Calculated properties

chlorinated monoclinic HfO2(-111) surface holding 6.9 bridging and 2.3 terminal Cl per nm², surface Cl atom (bonded to H and Hf; donating an H bond to Cl; 0.9 Å above the adsorbate-free surface's top heavy atom) beside reacted HF (split into F (on Hf) and H (on Cl)), adsorbed at a surface density of 0.76 × 10¹⁴ per cm²
functional: r²SCAN on r²SCAN+rVV10 geometries
remark: other products may be lower
ground-state QTAIM charge of Cl: -0.42 e
Bader charge on Cl in the core-hole state, including the charge of the hole: 0.18 e